Simulation summary

Within DFT-r2SCAN, a Zn atom (bonded to 4 O; 3.66 Å from the defect) at an O vacancy holding one H (charge -1; as H on metal; the missing O was bonded to 2 Ga and 1 Zn; nearest metals Ga at 1.5 Å, Ga at 1.6 Å, Zn at 2.0 Å, Ga at 3.5 Å and Zn at 3.5 Å) in amorphous In-Ga-Zn-O (In:Ga:Zn = 1:3:2) (remark: not checked against measurements; a learned potential made the glass; metals trap two of the electrons, and in HSE06 such forms are almost never as stable as charge +1; without the cell's charged background, about 0.2 eV higher per unit of positive charge; with the core hole its sign may differ) is found to have an initial-state Zn 1s binding-energy shift (relative to its element's mean in the defect-free film) of 0.04 eV and an initial-state Zn 1s binding-energy shift (relative to the same atom without the defect) of -0.05 eV.

Within DFT-r2SCAN, a Zn atom (bonded to 5 O; 3.37 Å from the defect) at an O vacancy holding one H (charge -1; as H on metal; the missing O was bonded to 3 In and 1 Zn; nearest metals In at 1.6 Å, In at 2.0 Å, Zn at 2.3 Å, In at 2.7 Å and In at 3.6 Å) in a-InZnO (In:Zn = 1:3) (remark: not checked against measurements; a learned potential made the glass; it may ionize in a larger cell; metals trap two of the electrons, and in HSE06 such forms are almost never as stable as charge +1; without the cell's charged background, about 0.2 eV higher per unit of positive charge; with the core hole its sign may differ) is found to have an initial-state Zn 1s binding-energy shift (relative to its element's mean in the defect-free film) of -0.14 eV and an initial-state Zn 1s binding-energy shift (relative to the same atom without the defect) of 0.05 eV.

A Zn atom (bonded to 3 O; to 4 O without the defect; 2.67 Å from the defect) at interstitial H (charge -1; as H on metal; nearest metals Zn at 1.7 Å, Ga at 1.7 Å, Zn at 2.7 Å, Zn at 3.0 Å and Zn at 3.1 Å) in amorphous Ga-Zn oxide (Ga:Zn = 1:2) was studied in DFT-r2SCAN (remark: not checked against measurements; a learned potential made the glass; usually not the lowest form at this charge; without the cell's charged background, about 0.2 eV higher per unit of positive charge; with the core hole its sign may differ), where its initial-state Zn 1s binding-energy shift (relative to its element's mean in the defect-free film) equals 0.75 eV and its initial-state Zn 1s binding-energy shift (relative to the same atom without the defect) equals 0.80 eV.

A Zn atom (bonded to 4 O; 3.73 Å from the defect) at an O vacancy with one H 2.3 Å away (charge -1; as H on metal; the missing O was bonded to 2 Ga and 1 Zn; the metals nearest to the vacant site are Zn at 1.2 Å, Ga at 1.7 Å, Ga at 2.5 Å, Ga at 3.0 Å and Ga at 3.1 Å) in a-GaZnO (Ga:Zn = 2:1) was studied in DFT-r2SCAN (remark: not checked against measurements; a learned potential made the glass; metals trap two of the electrons; without the cell's charged background, about 0.2 eV higher per unit of positive charge; with the core hole its sign may differ), where its initial-state Zn 1s binding-energy shift (relative to its element's mean in the defect-free film) equals 0.19 eV and its initial-state Zn 1s binding-energy shift (relative to the same atom without the defect) equals -0.07 eV.

Within DFT-r2SCAN, a Zn atom (bonded to 4 O; to 5 O without the defect; 2.44 Å from the defect) at an O vacancy (charge +2; the missing O was bonded to 1 Ga and 3 Zn; nearest metals Zn at 2.0 Å, Zn at 2.4 Å, Zn at 2.6 Å, Ga at 2.6 Å and Zn at 3.0 Å) in a-GaZnO (Ga:Zn = 1:5) (remark: not checked against measurements; a learned potential made the glass; without the cell's charged background, about 0.2 eV higher per unit of positive charge; with the core hole its sign may differ) is found to have an initial-state Zn 1s binding-energy shift (relative to its element's mean in the defect-free film) of 0.02 eV and an initial-state Zn 1s binding-energy shift (relative to the same atom without the defect) of 0.21 eV.

Within DFT-r2SCAN, a Zn atom (bonded to 5 O; 3.96 Å from the defect) at an O vacancy holding one H (charge -1; as H on metal; the missing O was bonded to 1 Ga and 3 Zn; nearest metals Zn at 1.7 Å, Ga at 1.7 Å, Zn at 1.8 Å, Zn at 2.1 Å and Zn at 3.7 Å) in a-GaZnO (Ga:Zn = 1:1) (remark: not checked against measurements; a learned potential made the glass; it may ionize in a larger cell; metals trap two of the electrons; without the cell's charged background, about 0.2 eV higher per unit of positive charge; with the core hole its sign may differ) is found to have an initial-state Zn 1s binding-energy shift (relative to its element's mean in the defect-free film) of -0.28 eV and an initial-state Zn 1s binding-energy shift (relative to the same atom without the defect) of -0.05 eV.

A Zn atom (bonded to 4 O; 3.46 Å from the defect) at an O vacancy holding one H (charge +1; as H on metal; the missing O was bonded to 2 In and 2 Zn; nearest metals Zn at 1.8 Å, In at 2.0 Å, In at 2.5 Å, Zn at 2.7 Å and In at 3.5 Å) in amorphous In-Ga-Zn-O (In:Ga:Zn = 2:1:3) was studied in DFT-r2SCAN (remark: not checked against measurements; a learned potential made the glass; without the cell's charged background, about 0.2 eV higher per unit of positive charge; with the core hole its sign may differ), where its initial-state Zn 1s binding-energy shift (relative to its element's mean in the defect-free film) equals -0.20 eV and its initial-state Zn 1s binding-energy shift (relative to the same atom without the defect) equals -0.01 eV.

A Zn atom (bonded to 4 O and 1 H; to 4 O without the defect; 2.22 Å from the defect) at interstitial H (charge -1; as H on metal; nearest metals Zn at 1.7 Å, Zn at 1.8 Å, Zn at 2.2 Å, Zn at 2.7 Å and Zn at 2.7 Å) in amorphous In-Zn oxide (In:Zn = 1:5) was studied in DFT-r2SCAN (remark: not checked against measurements; a learned potential made the glass; usually not the lowest form at this charge; without the cell's charged background, about 0.2 eV higher per unit of positive charge; with the core hole its sign may differ), where its initial-state Zn 1s binding-energy shift (relative to its element's mean in the defect-free film) equals -0.04 eV and its initial-state Zn 1s binding-energy shift (relative to the same atom without the defect) equals -0.10 eV.

A Zn atom (bonded to 4 O; 2.49 Å from the defect) at an O vacancy holding two H (charge 0; as one H on metal and a hydroxyl; the missing O was bonded to 2 In and 1 Ga; nearest metals Ga at 1.9 Å, In at 2.3 Å, In at 2.5 Å, Zn at 3.2 Å and Zn at 3.8 Å) in amorphous In-Ga-Zn oxide (In:Ga:Zn = 5:1:6) was studied in DFT-r2SCAN (remark: not checked against measurements; a learned potential made the glass; it may ionize in a larger cell; with the core hole its sign may differ), where its initial-state Zn 1s binding-energy shift (relative to its element's mean in the defect-free film) equals -0.04 eV and its initial-state Zn 1s binding-energy shift (relative to the same atom without the defect) equals 0.21 eV.

A Zn atom (bonded to 4 O; 3.56 Å from the defect) at interstitial H (charge -1; as H on metal; nearest metals In at 1.8 Å, In at 2.2 Å, In at 2.8 Å, In at 3.0 Å and In at 3.3 Å) in amorphous In-Zn oxide (In:Zn = 5:1) was studied in DFT-r2SCAN (remark: not checked against measurements; a learned potential made the glass; the structure isn't a minimum in HSE06; usually not the lowest form at this charge; without the cell's charged background, about 0.2 eV higher per unit of positive charge; with the core hole its sign may differ), where its initial-state Zn 1s binding-energy shift (relative to its element's mean in the defect-free film) equals -0.29 eV and its initial-state Zn 1s binding-energy shift (relative to the same atom without the defect) equals -0.13 eV.

Within DFT-r2SCAN, a Zn atom (with a share of the trapped electrons; neighbours O at 1.95, 2.02 and 2.10 Å; nearest metal In at 2.69 Å; 1.61 Å from the defect) at an O vacancy (charge 0; the missing O was bonded to 2 In and 2 Zn; nearest metals Zn at 1.6 Å, In at 1.9 Å, In at 2.4 Å, Zn at 2.6 Å and Ga at 3.3 Å) in amorphous In-Ga-Zn-O (In:Ga:Zn = 1:1:2) (remark: not checked against measurements; a learned potential made the glass; with the core hole its sign may differ) is found to have an initial-state Zn 1s binding-energy shift (relative to its element's mean in the defect-free film) of 0.87 eV and an initial-state Zn 1s binding-energy shift (relative to the same atom without the defect) of 0.74 eV.

A Zn atom (bonded to 5 O; 2.98 Å from the defect) at an O vacancy (charge +2; the missing O was bonded to 2 In, 1 Ga and 1 Zn; nearest metals In at 2.4 Å, In at 2.5 Å, Ga at 2.6 Å, Zn at 2.9 Å and Zn at 3.0 Å) in amorphous In-Ga-Zn oxide (In:Ga:Zn = 3:2:1) was studied in DFT-r2SCAN (remark: not checked against measurements; a learned potential made the glass; without the cell's charged background, about 0.2 eV higher per unit of positive charge; with the core hole its sign may differ), where its initial-state Zn 1s binding-energy shift (relative to its element's mean in the defect-free film) equals -0.06 eV and its initial-state Zn 1s binding-energy shift (relative to the same atom without the defect) equals -0.07 eV.

Within DFT-r2SCAN, a Zn atom (bonded to 4 O; 3.41 Å from the defect) at an O vacancy (charge +2; the missing O was bonded to 2 In, 1 Ga and 1 Zn; nearest metals In at 1.9 Å, Ga at 2.0 Å, In at 2.6 Å, In at 2.9 Å and Zn at 3.2 Å) in amorphous In-Ga-Zn-O (In:Ga:Zn = 3:1:2) (remark: not checked against measurements; a learned potential made the glass; includes a lasting rearrangement of the glass; without the cell's charged background, about 0.2 eV higher per unit of positive charge; with the core hole its sign may differ) is found to have an initial-state Zn 1s binding-energy shift (relative to its element's mean in the defect-free film) of 0.06 eV and an initial-state Zn 1s binding-energy shift (relative to the same atom without the defect) of 0.15 eV.

A Zn atom (bonded to 4 O; 3.55 Å from the defect) at an O vacancy (charge +2; the missing O was bonded to 1 In, 1 Ga and 1 Zn; nearest metals Ga at 2.0 Å, Zn at 2.3 Å, In at 2.8 Å, Ga at 3.1 Å and Zn at 3.1 Å) in amorphous In-Ga-Zn-O (In:Ga:Zn = 1:4:1) was studied in DFT-r2SCAN (remark: not checked against measurements; a learned potential made the glass; includes a lasting rearrangement of the glass; without the cell's charged background, about 0.2 eV higher per unit of positive charge; with the core hole its sign may differ), where its initial-state Zn 1s binding-energy shift (relative to its element's mean in the defect-free film) equals 0.03 eV and its initial-state Zn 1s binding-energy shift (relative to the same atom without the defect) equals 0.09 eV.

Within DFT-r2SCAN, a Zn atom (bonded to 4 O; 3.39 Å from the defect) (the higher in shift of 2 such) at an O vacancy holding one H (charge -1; as H on metal; the missing O was bonded to 1 Ga and 2 Zn; nearest metals Ga at 1.8 Å, Zn at 1.9 Å, Zn at 2.5 Å, Ga at 2.9 Å and Zn at 3.4 Å) in amorphous In-Ga-Zn oxide (In:Ga:Zn = 1:3:6) (remark: not checked against measurements; a learned potential made the glass; it may ionize in a larger cell; metals trap two of the electrons, and in HSE06 such forms are almost never as stable as charge +1; without the cell's charged background, about 0.2 eV higher per unit of positive charge; with the core hole its sign may differ) is found to have an initial-state Zn 1s binding-energy shift (relative to its element's mean in the defect-free film) of 0.44 eV and an initial-state Zn 1s binding-energy shift (relative to the same atom without the defect) of 0.15 eV.

Within DFT-r2SCAN, a Zn atom (with a share of the trapped electrons; neighbours O at 1.87, 2.00 and 2.49 Å; nearest metal Zn at 2.48 Å; 1.58 Å from the defect) at an O vacancy with one H 3.8 Å away (charge -1; as H on metal; the missing O was bonded to 1 In, 1 Ga and 2 Zn; the metals nearest to the vacant site are Zn at 1.6 Å, In at 1.6 Å, Zn at 2.1 Å, Zn at 2.4 Å and Ga at 2.9 Å) in amorphous In-Ga-Zn-O (In:Ga:Zn = 1:1:4) (remark: not checked against measurements; a learned potential made the glass; it may ionize in a larger cell; metals trap two of the electrons, and in HSE06 such forms are almost never as stable as charge +1; without the cell's charged background, about 0.2 eV higher per unit of positive charge; with the core hole its sign may differ) is found to have an initial-state Zn 1s binding-energy shift (relative to its element's mean in the defect-free film) of 0.96 eV and an initial-state Zn 1s binding-energy shift (relative to the same atom without the defect) of 0.62 eV.

A Zn atom (bonded to 4 O; 2.76 Å from the defect) at an O vacancy holding one H (charge +1; as H on metal; the missing O was bonded to 1 In and 3 Zn; nearest metals Zn at 1.9 Å, Zn at 1.9 Å, In at 2.4 Å, Zn at 2.8 Å and In at 3.0 Å) in a-InZnO (In:Zn = 1:2) was studied in DFT-r2SCAN (remark: not checked against measurements; a learned potential made the glass; includes a lasting rearrangement of the glass; without the cell's charged background, about 0.2 eV higher per unit of positive charge; with the core hole its sign may differ), where its initial-state Zn 1s binding-energy shift (relative to its element's mean in the defect-free film) equals -0.17 eV and its initial-state Zn 1s binding-energy shift (relative to the same atom without the defect) equals -0.06 eV.

A Zn atom (bonded to 4 O; to 5 O without the defect; 3.71 Å from the defect) at an O vacancy holding one H (charge +1; as H on metal; the missing O was bonded to 3 Ga; nearest metals Ga at 1.6 Å, Ga at 2.0 Å, Ga at 3.0 Å, Ga at 3.1 Å and Zn at 3.3 Å) in a-GaZnO (Ga:Zn = 5:1) was studied in DFT-r2SCAN (remark: not checked against measurements; a learned potential made the glass; includes a lasting rearrangement of the glass; without the cell's charged background, about 0.2 eV higher per unit of positive charge; with the core hole its sign may differ), where its initial-state Zn 1s binding-energy shift (relative to its element's mean in the defect-free film) equals -0.02 eV and its initial-state Zn 1s binding-energy shift (relative to the same atom without the defect) equals 0.10 eV.

Within DFT-r2SCAN, a Zn atom (bonded to 5 O; 3.81 Å from the defect) at an O vacancy (charge +2; the missing O was bonded to 4 In; nearest metals In at 2.1 Å, In at 2.3 Å, In at 2.5 Å, In at 2.6 Å and In at 3.3 Å) in amorphous In-Zn oxide (In:Zn = 2:1) (remark: not checked against measurements; a learned potential made the glass; without the cell's charged background, about 0.2 eV higher per unit of positive charge; with the core hole its sign may differ) is found to have an initial-state Zn 1s binding-energy shift (relative to its element's mean in the defect-free film) of -0.11 eV and an initial-state Zn 1s binding-energy shift (relative to the same atom without the defect) of 0.07 eV.